Simulation summary

- Hf8CN (Fm-3m): SevenNet-l3i5 (machine-learned potential) modulus of rigidity (Hill average) 34.82 GPa, Hill Young's modulus E$_H$ 94.77 GPa, second-order elastic constant C$_{11}$ 178.1 GPa, second-order elastic constant C$_{12}$ 81.14 GPa, second-order elastic constant C$_{44}$ 27.85 GPa, ν$_H$ 0.361